Simulation summary

CsRbCaThSe4 (P2/m); r2SCAN; low-frequency dielectric constant: 10.4
silver hafnium tungsten oxide Ag2HfWO6 (R-3); PBEsol (remark: doubtful: two programs disagree under PBEsol); low-frequency dielectric constant: 114.1
BaMgC2O6 (R-3); r²SCAN+D4; low-frequency dielectric constant: 9.9
lithium hafnium sulfide Li4HfS4 (I-42m); PBEsol; low-frequency dielectric constant: 6.7